chalcopyrite AlCuS₂ was studied in SCAN, where its formation enthalpy equals -0.98 eV atom⁻¹.

The (01-16) surface of Fe7Ru2Si9 [P-3m1] (no spin) was studied in DFT-r2SCAN, where its surface formation energy equals 1.75 J m⁻².

Sc₂TeO₆ [P4₂/mnm, #136] was studied in DFT-r2SCAN, where its formation enthalpy equals -2.69 eV atom⁻¹.

Within DFT-HSE06, Pd₃Tl₂Te₄ [Fddd, #70] is found to have a calculated E_gap of 0.12 eV.

Within DFT-r2SCAN, the (103) facet of ThCr2Si2-type Ir₂PrSi₂ is found to have a surface formation energy of 1.70 J m⁻².

Nb₂HfC₃ [P3̄m1, #164] was studied in DFT-r2SCAN, where its mass per unit volume equals 9.52 g/cm^3, its energy relative to the most stable decomposition products equals -4 meV per atom, its atomisation energy per atom equals 7.82 eV atom⁻¹ and its DOS at EF equals 0.25 per eV per atom.

SnHgF₆ [P1̄, #2] (carriers: electrons) was studied in DFT-HSE06, where its smallest HSE06-calculated vertical energy difference between the electron band and the next band near the CB edge equals 2.17 eV and its minimum vertical separation between the two lowest conduction bands near the CBM (HSE06, up to 5 eV) equals 2.17 eV.

The (202̄1) facet of SnSe [P6₃mc, #186] was studied in DFT-r2SCAN (remark: perhaps lowered by a distortion), where its surface formation energy equals 0.15 J m⁻².

Within DFT-r2SCAN, Sc₆SeS₅ [P3̄m1, #164] is found to have a rigidity modulus of 56 GPa and a tensile modulus of 142 GPa.

In₄CdAg₃ [R3̄m, #166] was studied in r2SCAN+rVV10, where its mean atomic volume equals 21.0 A^3/atom.

Within r2SCAN+rVV10, NbTlI₄Br₂ [P1, #1] is found to have a mean atomic volume of 37.9 A^3/atom.

CuNi3O4 [P4122] was studied in r2SCAN+U+rVV10, where its max. atomic moment equals 1.66 μB, its magnetization equals 0.00 T and its min(E_non-FM) − EFM equals -103 meV per magnetic atom.